Task: estimate the r²SCAN result for Fe₉ScW₂ [No. 166].
Answer: theoretical Eg 0.00 eV